compound & space group & case & functional & remark & result \\
\hline
TiB & Pnma & (001) surface, 6.7 Å film & LDA & - & workfunction 3.89 eV \\
(001)-oriented orthorhombic Ti3CN2 surface & Immm, #71 & 18.2 Å thick layer & PET-MAD-S 1.6 (machine-learned potential) & - & surface energy per unit area 3.01 J/m^2 \\
calcium (Ca) & - & thin film exposing the (110) face, slab thickness of about 10 Å & PW91 & - & workfunction 2.84 eV \\
cotunnite-type calcium hydride & - & - & r2SCAN & - & theoretical smallest valence-to-conduction band gap at the same k-point 4.240 eV \\
rhombohedral thallium(I) oxide (Tl2O) & R-3m, #166 & free-standing 2D crystal, 4 monolayers & SevenNet-l3i5+D3(BJ) (machine-learned potential) & - & cleaving energy 0.41 J/m^2 \\
BAl3P2As2 & P3m1 & neutral P-on-Al antisite (next to 4 As), 32-atom cell, from the pure elements & AM05 & doubtful: it includes the strain energy of another functional's geometry & energy of formation 2.13 eV \\
Li2PdO2 & Immm & (010) surface, 5.7 Å film & HSE06@PBE & - & theoretical smallest valence-to-conduction band gap at the same k-point 3.286 eV \\
(110)-oriented tetragonal MoGeSi surface & I4mm, #107 & 6.9 Å thick layer & revPBE & - & workfunction 4.18 eV \\